Calculated properties

r²SCAN run on SnGe (P-3m1) finished: atomic volume = 29 Å^3/atom
MACE-MPA-0 (machine-learned potential) run on MnCo4Ni3 (P-4m2), -1% uniaxial strain along [001] finished: total energy per atom referenced to zero strain = 0.592 meV/atom, stress along the uniaxial loading direction (positive for tension) = -1.663 GPa
PBEsol run on Co1 Ir1 (C2/m, #12) finished: calculated electronic band gap = 0.0 eV
r²SCAN run on Mn1 N3 Th2 (C2/m, #12) finished: N(E) within ~0.4 eV of EF = 0.357 states/eV per atom